ZnSe (F-43m) with In on 3.12% of the Zn sites (6.9×10²⁰ cm⁻³), periodic array of neutral dopants, at the undoped r2SCAN lattice, no spin-orbit coupling by TASK on r²SCAN geometries (remark: not checked against measurements; its carriers are neither clearly free nor bound) => mean energy of the minority-spin In s level in the conduction band (above the valence band edge) 3.42 eV, bottom of the minority-spin In s level in the conduction band (above the valence band edge) 3.28 eV, top of the minority-spin In s level in the conduction band (above the valence band edge) 3.57 eV, filling of the minority-spin In s level in the conduction band 0.0 %, share on In of the minority-spin In s level in the conduction band 40 %